{"compound": "CaO(100) (Fm-3m) deposited on LaVO4(010) (P2_1/c)", "method": "r2SCAN+rVV10 with HSE06 band edges", "valence-band offset (CaO minus LaVO4) [eV]": 1.41, "conduction-band offset (CaO minus LaVO4) [eV]": 1.60}
{"compound": "film of Zn2SnO4(010) (Imma) [spinel (110)] on ZnTe(110) (F-43m)", "method": "r2SCAN+rVV10", "work of interfacial separation [J m-2]": 1.13, "shortest interatomic distance across the interface [Å]": 1.96, "potential step due to the interface dipole [eV]": -0.56}
{"compound": "Ti(0001) bonded to SrF2(111)", "method": "r2SCAN+rVV10", "equilibrium interfacial distance d_0 [Å]": 1.33}
{"compound": "film of TaC on InAlP2(001)", "method": "r2SCAN meta-GGA", "interfacial energy [J m-2]": 1.01}
{"compound": "Cu2CdSiTe4(001) (I-42m) deposited on As2O5(100) (P2_12_12_1)", "method": "r2SCAN+rVV10 with HSE06 band edges", "valence-band offset (Cu2CdSiTe4 minus As2O5) [eV]": 2.69, "conduction-band offset (Cu2CdSiTe4 minus As2O5) [eV]": 0.04}
{"compound": "In(101) bonded to NaF(110)", "method": "r2SCAN+rVV10 with HSE06 band edges", "φ_Bn [eV]": 2.91}
{"compound": "film of TiSi on CdTe(001)", "method": "r2SCAN meta-GGA", "interfacial energy [J m-2]": 0.76}
{"compound": "Zn(0001) bonded to polar orthorhombic hafnia-type ZrO2(100)", "method": "r2SCAN+rVV10", "equilibrium interfacial distance d_0 [Å]": 2.24}
{"compound": "film of La2BiO2(103) (I4/mmm) on CuAlTe2(110) (I-42d)", "method": "r2SCAN+rVV10", "shortest interatomic distance across the interface [Å]": 1.76, "potential step due to the interface dipole [eV]": -1.79}
{"compound": "crystalline Mo3Ru on amorphous ZrO2 with 4.5 O/nm² between them", "method": "r2SCAN meta-GGA", "remark": "a learned potential made the glass", "Φ_m,vac (separated metal slab) [eV]": 5.208, "unrelaxed work of separation [J m-2]": 3.531}
{"compound": "amorphous Al2O3 with a crystalline Ti3YC4 overlayer", "method": "r2SCAN meta-GGA", "remark": "a learned potential made the glass; this method failed its lab check", "WF_eff [eV]": 3.226}
{"compound": "film of NbAs2(20-1) (C2/m) on Ta(110) (Im-3m)", "method": "r2SCAN+rVV10", "work of interfacial separation [J m-2]": 4.61, "shortest interatomic distance across the interface [Å]": 2.61, "V_CPD [eV]": 0.11}